DFT results

| crystal | space group | theory | result |
|---|---|---|---|
| Ca$_3$Ag$_4$Ga$_2$ intermetallic | #12 | r2SCAN | interband contribution to ε$_2$ at 3 eV 3.7; interband contribution to ε$_2$ at 5 eV 4.4 |
| Mg$_2$Zr$_4$CN | #164 | r2SCAN | E$_f$ -0.75 eV/atom |
| CaPdAgAu intermetallic | #119 | r2SCAN | CIE 1976 lightness 76; a* coordinate in CIELAB color space 5; CIE 1976 b* coordinate 6; CIELAB chroma C* 8 |
| zirconium osmium silicide (ZrOsSi) | #62 | r2SCAN | elastic shear modulus 110 GPa; elastic modulus 281 GPa; Poisson's ratio 0.28; mass density 10.6 g/cm³; bulk modulus 213 GPa; A^U 0.31 |